With optB88-vdW, we obtain for monoclinic Sn$_2$Si$_5$C in Pm, no. 6 a D(E) averaged from about 0.4 eV below to about 0.4 eV above E$_F$ of 0.208 states/eV per atom. Calculations on Sb substituting for W in D019 WIr3 in P63/mmc (25% Sb) with HSE12 yield a D(E) averaged from about 0.4 eV below to about 0.4 eV above E$_F$ of 0.385 states/eV per atom.